Simulation summary

MgF2 in I41/amd | r2SCAN+rVV10 | mean surface energy of the equilibrium shape: 0.75 J/m² | share of the equilibrium shape on its main form of face: 75 % | flatness of the equilibrium shape: 1 | elongation of the equilibrium shape: 1.05 | sphericity of the equilibrium shape: 0.90 | formation energy of a 5 nm particle: -3.749 eV per atom
Ti19Ge4N16 in R-3m | PBEsol | mean surface energy of the equilibrium shape: 1.71 J/m² | share of the equilibrium shape on its main form of face: 43 % | flatness of the equilibrium shape: 1.98 | elongation of the equilibrium shape: 1 | sphericity of the equilibrium shape: 0.85 | formation energy of a 5 nm particle: -1.527 eV per atom
NaGa3Te5 in P2_13 | r2SCAN+rVV10 (remark: with most of the surface rearranged) | mean surface energy of the equilibrium shape: 0.34 J/m² | share of the equilibrium shape on its main form of face: 38 % | flatness of the equilibrium shape: 1 | elongation of the equilibrium shape: 1 | sphericity of the equilibrium shape: 0.96 | formation energy of a 5 nm particle: -0.447 eV per atom
Zr3Cd2B4 in P-3m1 | r2SCAN | mean surface energy of the equilibrium shape: 1.40 J/m² | share of the equilibrium shape on its main form of face: 50 % | flatness of the equilibrium shape: 2.72 | elongation of the equilibrium shape: 1 | formation energy of a 5 nm particle: -0.531 eV per atom
BaTiP2 in P4/nmm | r2SCAN | mean surface energy of the equilibrium shape: 0.58 J/m² | share of the equilibrium shape on its main form of face: 45 % | flatness of the equilibrium shape: 1.86 | elongation of the equilibrium shape: 1 | sphericity of the equilibrium shape: 0.86 | formation energy of a 5 nm particle: -1.126 eV per atom
CaNiO3 in Pnma | r2SCAN+U | mean surface energy of the equilibrium shape: 0.90 J/m² | share of the equilibrium shape on its main form of face: 55 % | flatness of the equilibrium shape: 1.2 | elongation of the equilibrium shape: 2.55 | sphericity of the equilibrium shape: 0.81 | formation energy of a 5 nm particle: -1.743 eV per atom
BaFe3Si3 in P6_3/m | r2SCAN | mean surface energy of the equilibrium shape: 0.62 J/m² | share of the equilibrium shape on its main form of face: 77 % | flatness of the equilibrium shape: 1 | elongation of the equilibrium shape: 2.53 | sphericity of the equilibrium shape: 0.83 | formation energy of a 5 nm particle: 0.065 eV per atom
brookite TiO2 in Pbca | r2SCAN | mean surface energy of the equilibrium shape: 0.98 J/m² | share of the equilibrium shape on its main form of face: 36 % | flatness of the equilibrium shape: 1.01 | elongation of the equilibrium shape: 1.2 | sphericity of the equilibrium shape: 0.94 | formation energy of a 5 nm particle: -3.238 eV per atom [experiment: mean surface energy 1 J/m² (brookite, calorimetry)]
K2Si4O9 in P-1 | r2SCAN | mean surface energy of the equilibrium shape: 0.40 J/m² | share of the equilibrium shape on its main form of face: 42 % | flatness of the equilibrium shape: 1 | elongation of the equilibrium shape: 2.77 | sphericity of the equilibrium shape: 0.73 | formation energy of a 5 nm particle: -2.765 eV per atom
CsHf8Cu4Si8P4Se4Br in Cmmm | r2SCAN+rVV10 | mean surface energy of the equilibrium shape: 0.43 J/m² | share of the equilibrium shape on its main form of face: 83 % | flatness of the equilibrium shape: 7.99
chalcopyrite-type ZnGeP2 | r2SCAN | mean surface energy of the equilibrium shape: 0.94 J/m² | share of the equilibrium shape on its main form of face: 35 % | flatness of the equilibrium shape: 1 | elongation of the equilibrium shape: 1.02 | sphericity of the equilibrium shape: 0.96 | formation energy of a 5 nm particle: -0.144 eV per atom
MnFe3BAs2 in P4_2/m | r2SCAN | mean surface energy of the equilibrium shape: 0.83 J/m² | share of the equilibrium shape on its main form of face: 72 % | flatness of the equilibrium shape: 1 | elongation of the equilibrium shape: 1.74 | sphericity of the equilibrium shape: 0.83 | formation energy of a 5 nm particle: -0.068 eV per atom
Ti3Sn9O16 in C222 | r2SCAN | mean surface energy of the equilibrium shape: 0.37 J/m² | share of the equilibrium shape on its main form of face: 31 % | flatness of the equilibrium shape: 1.12 | elongation of the equilibrium shape: 2.91 | sphericity of the equilibrium shape: 0.80 | formation energy of a 5 nm particle: -1.981 eV per atom
Ti3Cd2B4 in P-3m1 | r2SCAN+rVV10 | mean surface energy of the equilibrium shape: 1.93 J/m² | share of the equilibrium shape on its main form of face: 43 % | flatness of the equilibrium shape: 2.05 | elongation of the equilibrium shape: 1 | sphericity of the equilibrium shape: 0.86 | formation energy of a 5 nm particle: -0.564 eV per atom
HfTi2PbC2 in P6_3/mmc | r2SCAN | mean surface energy of the equilibrium shape: 1.74 J/m² | share of the equilibrium shape on its main form of face: 45 % | flatness of the equilibrium shape: 1.13 | elongation of the equilibrium shape: 1 | sphericity of the equilibrium shape: 0.91 | formation energy of a 5 nm particle: -0.632 eV per atom
SrCu2GeSe4 in P3_121 | r2SCAN+rVV10 | mean surface energy of the equilibrium shape: 0.58 J/m² | share of the equilibrium shape on its main form of face: 37 % | flatness of the equilibrium shape: 1 | elongation of the equilibrium shape: 1 | sphericity of the equilibrium shape: 0.94 | formation energy of a 5 nm particle: -0.687 eV per atom
Hf10Ga3Sn2C6 in P-6m2 | r2SCAN | mean surface energy of the equilibrium shape: 1.24 J/m² | share of the equilibrium shape on its main form of face: 56 % | flatness of the equilibrium shape: 2.29 | elongation of the equilibrium shape: 1 | formation energy of a 5 nm particle: -0.654 eV per atom
MgZr3N4 in Pm-3m, face: (5 1 1) | r2SCAN | mean surface energy of the equilibrium shape: 1.51 J/m² | share of the equilibrium shape on its main form of face: 100 % | flatness of the equilibrium shape: 1 | elongation of the equilibrium shape: 1 | sphericity of the equilibrium shape: 0.81 | formation energy of a 5 nm particle: -1.649 eV per atom
KZr8Ge8Sb4Te4 in Cmmm | r2SCAN+rVV10 | mean surface energy of the equilibrium shape: 0.64 J/m² | share of the equilibrium shape on its main form of face: 61 % | flatness of the equilibrium shape: 3.75 | elongation of the equilibrium shape: 1.01 | sphericity of the equilibrium shape: 0.71 | formation energy of a 5 nm particle: -0.669 eV per atom